Simulation summary

formula  space group  system  method  workfunction [eV]  lab value
rocksalt zirconium mononitride  Fm3̄m  (100) facet  r2SCAN meta-GGA  2.16  ZrN (Fm-3m): work function = 3.9 eV
monoclinic Zr₅Mo  C2/m  (101) facet  r2SCAN meta-GGA  4.06  -
orthorhombic ScWB₄  Immm  (112) facet  r2SCAN meta-GGA  4.34  -
orthorhombic ZrTi₂Ge  Cmcm  (010) facet  r²SCAN+rVV10  2.98  -
tetragonal ThMn₂Si₂  I4/mmm  (001) facet  r2SCAN meta-GGA  2.76  -
rhombohedral Ti₂VC₂  R3̄m  (011̄5) facet  r2SCAN meta-GGA  3.93  -
monoclinic Hf₂Cr₂C₃  C2/m  (311̄) facet, no spin  r2SCAN meta-GGA  3.88  -
orthorhombic AlTi₂O₅  Cmcm  (110) facet  r²SCAN+rVV10  3.70  -
monoclinic Hf₂Se₃  Cc  (010) facet  r²SCAN+rVV10  4.34  -
orthorhombic Sc₁₂MgCo₅  Immm  (010) facet  r2SCAN meta-GGA  3.02  -
hexagonal close-packed zirconium  -  (112̄2) facet  r2SCAN meta-GGA  3.72  Zr (hcp, P63/mmc): work function = 4.1 eV (298.15 K)
orthorhombic BaW₂O₆  Cmcm  (111) facet  r2SCAN meta-GGA  4.43  -
orthorhombic RhPt₂  Immm  (012) facet  r2SCAN meta-GGA  5.26  -
hexagonal HfTi₂N  P6₃/mmc  (101̄0) facet  r2SCAN meta-GGA  3.88  -
B2 ZrPd  Pm-3m  (211) surface  DFT-LDA  3.80  -
trigonal divanadium carbide  P3̄m1  (011̄1) facet  r2SCAN meta-GGA  4.70  -
orthorhombic TiIrSi  Pnma  (101) facet  r2SCAN meta-GGA  4.18  -
B20 iron germanide  P2₁3  (201) facet  r2SCAN meta-GGA  4.68  -
Fe7Co2  P-3m1  (10-16) surface  r2SCAN meta-GGA  4.15  -
tetragonal Th₂Al  I4/mcm  (211) facet  r²SCAN+rVV10  3.58  -
tetragonal Pd₃Cu  I4/mmm  (213) facet  r2SCAN meta-GGA  4.95  -
tetragonal Ta₂NbB₂  P4/mbm  (301) facet  r2SCAN meta-GGA  4.09  -
orthorhombic HfAs  Cmcm  (010) facet  r2SCAN meta-GGA  4.45  -
HfTi4N4  I4/m  (001) surface  r²SCAN+rVV10  2.89  -
hexagonal beryllium  P6₃/mmc  (202̄1) facet  r²SCAN+rVV10  4.83  Be (P63/mmc): work function = 4.98 eV (thermionic)
B2 FeCo  Pm-3m  (110) surface  r2SCAN meta-GGA  4.93  -
orthorhombic VNiGe  Pnma  (111) facet  r2SCAN meta-GGA  4.76  -
monoclinic ordered NbIrGe₀.₅Si₀.₅  P2₁/c  (221̄) facet  r2SCAN meta-GGA  4.68  -
orthorhombic Mn₂Ni₅Ge  Pbam  (041) facet  r2SCAN meta-GGA  4.70  -
ScAuAl2  Cmcm  (132) surface  r²SCAN+rVV10  4.36  -
tetragonal Pa₂Mo  I4/mmm  (001) facet  r2SCAN meta-GGA  3.11  -
CaB4  P4/mbm  (201) surface  r²SCAN+rVV10  3.16  -